| crystal | symmetry | system | method | remark | result |
|---|---|---|---|---|---|
| unpassivated Cu(110) surface | - | reaction H2O → OH* + H* (dissociative adsorption), 1.08 nm² cell | transition-state theory on r²SCAN+rVV10 | this method missed its lab check on barriers | log10 r (r in s⁻¹ per free site), from the gas phase at 1 Torr and 100 °C 2.9; log10 r (r in s⁻¹ per free site), from the gas phase at 1 Torr and 200 °C 2.8; log10 r (r in s⁻¹ per free site), from the gas phase at 1 Torr and 300 °C 2.8; log10 r (r in s⁻¹ per free site), from the gas phase at 1 Torr and 400 °C 2.8; log10[k(100 °C)/s⁻¹], starting from the adsorbed state 4.9; log10[k(200 °C)/s⁻¹], starting from the adsorbed state 6.4 |
| bare RuAl(110) | - | ordered monolayer of the phosphonic acid C4H11O3P (R-PO(OH)2 → RPO3* + H2, R = butyl), 3.99 molecules per nm², 1 per cell | r²SCAN+rVV10 on rev-vdW-DF2 geometries | this kind of calculation missed its lab check; r2SCAN+rVV10's magnetism here may be an artefact; such changes were mostly too negative | WF shift vs. uncoated substrate -1.33 eV |
| the Σ7 (0001) twist grain boundary in hcp Ti | - | - | LDA + Landauer transport | the same calculation in r2SCAN missed its lab check; its magnetic state is unsure | spin-up RA product 3.88 fΩ m²; specific resistance of the spin-down channel 3.88 fΩ m² |
| Si-O bond-breaking step in wet etching of Ga silicate by aqueous H₃PO₄ (cluster model Si(OH)₃-OGa(OH)₂(H₂O)) | - | 3 further explicit waters, etchant at 1 mol/L, associative path | PBE0-D3(BJ)/SMD//B3LYP-D4 | this method missed its lab check; the metal has fewer neighbors than in many solids, so may react far more easily than its film; the metal may hold too few waters; forms with a further bridge, which can be much lower, were left out | effective activation Gibbs energy at 25 °C (maximum rise above the lowest preceding minimum, reactants included) 69.5 kJ mol⁻¹; log10 of the Eyring rate constant per bond (s⁻¹) at 25 °C and 1 M etchant 0.6 |
| In-Ga-Zn oxide (amorphous, 3:1:1 metal atomic ratio) | - | O atom (bonded to 2 In and 1 Ga; 3.66 Å from the defect) at an O vacancy (charge +2; the missing O was bonded to 2 In and 1 Ga; nearest metals Ga at 2.1 Å, In at 2.2 Å, In at 2.3 Å, In at 3.1 Å and Zn at 3.4 Å) | r2SCAN | not checked against measurements; a learned potential made the glass; without the cell's charged background, about 0.2 eV higher per unit of positive charge; with the core hole its sign may differ | initial-state contribution to the O 1s binding energy shift from the average over O atoms in the defect-free film -0.23 eV; ΔE_B(O 1s, initial state) with respect to the same site in the defect-free cell -0.29 eV |
| amorphous HfO2 with 6.7 F per nm² | - | surface Hf atom (bonded to 3 O and 3 F, and to Br of the adsorbate; 2.7 Å below the adsorbate-free surface's top heavy atom) beside intact adsorbed HBr, coverage 0.84 per nm² | r²SCAN ΔSCF on r²SCAN+rVV10 geometries | its lab check passed, but had no case like this; one small patch, and a learned potential made the glass; the surface is metastable, as it has a lower form; at best metastable, as a reacted form is lower; a bond of the surface opens; less sure for a transition metal in a compound | Hf 4f7/2 chemical shift referenced to the substrate's own Hf 4f7/2 line 0.69 eV; Hf 4f7/2 BE shift from the substrate line (initial-state part only) 0.54 eV; final-state contribution to the Hf 4f7/2 core-level shift relative to the substrate peak 0.15 eV |
| beta-SiC | - | substitutional indium impurity at the carbon site, charge +1, 2 unpaired electrons, no free-carrier scattering, 1e20 defects/cm³ | HSE06 (partly with r²SCAN force constants) + T-matrix and Boltzmann transport | the same calculation in r2SCAN missed its lab check on dopants that give free carriers; leaves out scattering by the defect's spin or reorientation; rough, as its electronic state depends on the k-points | mean phonon-defect scattering rate at 2 THz (mass perturbation only) 1.1 ns⁻¹; mean phonon-defect scattering rate at 3 THz (mass perturbation only) 9.2 ns⁻¹; mean phonon-defect scattering rate at 4 THz (mass perturbation only) 67 ns⁻¹; mean phonon-defect scattering rate at 6 THz (mass perturbation only) 320 ns⁻¹; mean phonon-defect scattering rate at 8 THz (mass perturbation only) 85 ns⁻¹; mean phonon-defect scattering rate at 12 THz (mass perturbation only) 71 ns⁻¹ |
| hydroxylated α-Al2O3(0001), with 15.3 bridging OH per nm² | - | reaction O-Si(OEt)3* + H2O → O-Si(OH)(OEt)2* + EtOH (co-reactant's ligand exchange; following O-H* + Si(OEt)4 → O-Si(OEt)3* + EtOH; the grafted Si is bonded to one O of the surface), 1.37 nm² cell | transition-state theory on rev-vdW-DF2//r²SCAN+rVV10 | r2SCAN+rVV10 missed its lab check on barriers | log10 of the barrier-crossing rate in s⁻¹ per vacant site from the gas phase at 100 °C and 1 Torr -12.6; log10 of the barrier-crossing rate in s⁻¹ per vacant site from the gas phase at 200 °C and 1 Torr -9.8; log10 of the barrier-crossing rate in s⁻¹ per vacant site from the gas phase at 300 °C and 1 Torr -7.9; log10 of the barrier-crossing rate in s⁻¹ per vacant site from the gas phase at 400 °C and 1 Torr -6.6; base-10 log of the elementary-step rate constant, in s⁻¹, from the adsorbed initial state at 100 °C -9.4; base-10 log of the elementary-step rate constant, in s⁻¹, from the adsorbed initial state at 200 °C -5.1 |
| ZnO (P63mc) with H on 1.39% of the O sites (5.9×10²⁰ cm⁻³) | - | periodic array of neutral dopants, at the undoped r2SCAN lattice, no spin-orbit coupling | r2SCAN | not checked against measurements | ε_F − ε_c 0.776 eV |
| vacancy-compensated Er-doped Pca2₁ ZrO₂, Er on 6.25% of cation sites and vacancies on 1.56% of O sites | - | (001) film at +2% biaxial strain, one quasi-random Zr30Er2O63 cell, uniform polarization reversal with oxygen crossing the cation planes, through Pbcm | LDA | the same calculation in r2SCAN+rVV10 missed its lab check; real films switch at far lower fields | E_c (intrinsic, max. path slope, forward) 14.9 MV/cm; intrinsic coercive field from the maximum slope of the switching path, backward 14.1 MV/cm |
| one F atom on free-standing monolayer 1H-MoS2 with one S vacancy in the upper face | - | at the transition state for passing through | r²SCAN+rVV10 | bonds of the sheet break open | largest harmonic wavenumber from the guest-only partial Hessian (sheet frozen) 611 cm⁻¹; 2nd largest harmonic wavenumber from the guest-only partial Hessian (sheet frozen) 230 cm⁻¹ |
| Si(001)/SiO₂ interface, model 3 | - | Si dangling bond (backed by three Si, a centre of the Pb family) with added S near the interface, 0.9 Å into the Si from interface 1 | HSE06 | one site in one model; one charge is only metastable; a lower structure may be missing; the passivant also bonds to other atoms; its rebonding leaves an atom further out short of a bond; this method missed its lab check | Fermi energy relative to the Si VBM at which charge states 0 and -1 are equally stable 1.14 eV |
| monoclinic ZrO₂ | P2₁/c | defect pair of a substitutional gallium impurity at the zirconium site and a substitutional nitrogen impurity at the oxygen site, charge +4, at a 3-fold site of O, C1 symmetry, local vibrational mode: the 2nd highest of 3, mainly a stretch of O-N | r2SCAN | its lab check passed, but had no case like this; the structure may be metastable in r2SCAN | ν_harm(¹⁵N) − ν_harm(¹⁴N) for isotopic substitution of the defect N -27.2 cm⁻¹; change in harmonic vibrational frequency on ¹⁸O labelling of one ¹⁶O lying 1.26 Å from the N of the defect -27.1 cm⁻¹ |
| β-Si3N4(0001) with 6.0 NH2 and 6.0 NH per nm², then modified (NH2 replaced by Br: 0.7 per nm²) | - | recoil ejection of SiBr from the surface, kick along the outward normal to the group SiBr as a whole, which has 3 Si-N bonds to the surface and whose Si lies 2.30 Å below the highest atom, 1.50 nm² cell at 0 K, one trajectory after a recoil of 64.16 eV, the departing fragment being the kicked atoms with any ligands that hung on them, less any that have broken away | r²SCAN molecular dynamics | - | spin moment integrated in the departing fragment's atomic spheres at 5.05 fs 0.00 μB; spin moment integrated in the departing fragment's atomic spheres at 10.12 fs 0.00 μB; spin moment integrated in the departing fragment's atomic spheres at 15.23 fs 0.39 μB; spin moment integrated in the departing fragment's atomic spheres at 20.34 fs 0.13 μB; spin moment integrated in the departing fragment's atomic spheres at 25.47 fs 0.00 μB; spin moment integrated in the departing fragment's atomic spheres at 30.62 fs 0.02 μB |
| In-Ga-Zn oxide (amorphous, 1:2:1 metal atomic ratio) | - | In atom (with a share of the trapped electrons; neighbours O at 2.18, 2.20, 2.30 and 2.38 Å; nearest metal Ga at 2.70 Å; 1.98 Å from the defect) at an O vacancy (charge 0; the missing O was bonded to 1 In and 3 Ga; nearest metals Ga at 1.4 Å, In at 2.0 Å, Ga at 2.3 Å, Ga at 2.6 Å and Ga at 3.5 Å) | r²SCAN ΔSCF | not checked against measurements; a learned potential made the glass | In 3d core-level binding energy shift relative to the In average in the defect-free film -0.06 eV |
| S diffusion along the Σ3 (112)[1-10] symmetric tilt grain boundary in fcc Ir | - | - | RPBE | the same calculation in r2SCAN missed its lab check | [1-10] diffusion activation energy, migration plus any defect formation 1.17 eV; [11-1] diffusion activation energy, migration plus any defect formation 2.19 eV; activation energy in the easiest direction minus the bulk value -1.46 eV; lowest grain-boundary diffusion activation energy relative to bulk, including the segregation energy -2.51 eV |
| wurtzite AlN alloyed with Ga and Y at 8.33% and 8.33% of the cation sites, respectively | - | stress-free, one quasi-random Al40Ga4Y4N48 cell | HSE06 on r²SCAN+rVV10 geometries | this method missed its lab check | calculated bandgap energy (counting any defect levels) 4.69 eV |
| amorphous indium gallium oxide with an atomic In:Ga ratio of 1:1 | - | O atom (bonded to 1 In and 2 Ga; 2.88 Å from the defect) at interstitial H (charge -1; as a hydroxyl; nearest metals Ga at 2.3 Å, In at 2.6 Å, In at 2.7 Å, Ga at 2.7 Å and Ga at 2.7 Å) | HSE06 on r²SCAN geometries | such values missed their lab check; a learned potential made the glass; metals trap two of the electrons, and in HSE06 such forms are almost never as stable as charge +1; includes a lasting rearrangement of the glass | ¹⁷O quadrupolar coupling constant C_Q 6.23 MHz |
| the reaction SiH3SiH* → SiH3* + SiH* on Si-terminated ZrSi2(021) (axes c < a < b) | - | - | optB88-vdW//rev-vdW-DF2 | not checked against measurements; a bond is so stretched that an adsorbate may be little more than its pieces | ΔE_rxn (species adsorbed separately) -0.69 eV |
| perovskite BaTiO3 with 2 N for O and 1 O vacancy in 8 formula units | - | lowest arrangement found, stress-free, space group P1, pseudocubic axes a ≤ b ≤ c, single domain at 0 K and fixed strain | r²SCAN+rVV10 with PBEsol's Born charges and ε∞ | this method missed its lab check; seems to include a switch that may be irreversible; the cell is polar, so this may be a frozen ferroelectric's response | a-axis large-signal dielectric constant κ for a ±1 MV/cm field swing 150; a-axis polarisation induced by a field of 1 MV/cm in the less polarisable sense 9.33 μC/cm2; dielectric energy density under 1 MV/cm applied in the less polarizable sense along a 3.86 J/cm³; field-induced polarization along a at 1 MV/cm (softer sense) 17.02 μC/cm2; W_st (1 MV/cm, E ∥ a, softer sense) 4.13 J/cm³ |
| hydrogen-covered diamond (001) with 2×1 periodicity | - | reaction SiH3(g) + H* → SiH4(g) (abstraction by a radical) at a surface C atom, 1.01 nm² cell | transition-state theory on ωB97M-V//r²SCAN+rVV10 with a CCSD(T) cluster correction | r2SCAN+rVV10 missed its lab check on barriers | log10 r (r in s⁻¹ per free site), from the gas phase at 1 Torr and 700 °C 0.6; log10 r (r in s⁻¹ per free site), from the gas phase at 1 Torr and 900 °C 1.3; log10 r (r in s⁻¹ per free site), from the gas phase at 1 Torr and 1100 °C 1.8 |
| shorted capacitor of polar (Pca21) Hf0.5Zr0.5O2 (001) on Ti-ended TiN(111) and under Nb-ended NbN(111) | - | 8 cation planes thick, ordered alloy, rock-salt TiN and rock-salt NbN strained to fit the film, abrupt single-domain model, polarization counted from cubic fluorite, polarized toward the top interface | LDA on r²SCAN+rVV10 geometries | the same calculation in HSE06 missed its lab check; an electrode reconstructed; a band edge may be pinned at the Fermi level; electrons in the film probably pin an interface's barrier | electron barrier Φ_e at the interface with negative bound polarization charge 0.68 eV; Φ_n (P pointing toward the interface) 0.30 eV; depth of the valence-band maximum below the electrode Fermi level (P away from the interface) 3.29 eV; E_F − E_V at the interface that the polarisation points towards 3.67 eV |
| splitting of SiH₂CH₃* into co-products CH₃* and SiH₂* on the (111) face of platinum | - | - | harmonic transition-state theory on optB88-vdW//rev-vdW-DF2 | the same calculation in rev-vdW-DF2 missed its lab check on barriers; the path may rise further; only an estimate, as no saddle converged; further bonds break past the saddle | decadic logarithm of the forward rate coefficient in s⁻¹ at 200 °C 11.8; decadic logarithm of the forward rate coefficient in s⁻¹ at 300 °C 11.9; decadic logarithm of the forward rate coefficient in s⁻¹ at 400 °C 11.9; log₁₀(k_−1/s⁻¹), reverse step, per site with θ = 1 for each reacting adsorbate, T = 300 °C 7.8 |
| AlN(10-10), with one NH2 on each top Al and one H on each top N | - | reaction N-AlMe2* + NH2 → N-AlMe(NH2)* + Me (ligand's substitution by a radical; following N-H* + AlMe3 → N-AlMe2* + CH4; the grafted Al is bonded to one N and one NH2 of the surface), 0.93 nm² cell | transition-state theory on HSE06-D3(BJ)//r²SCAN+rVV10 | not checked against measurements | log10[k(300 °C)/s⁻¹], starting from the adsorbed state 2.7; log10[k(400 °C)/s⁻¹], starting from the adsorbed state 4.2 |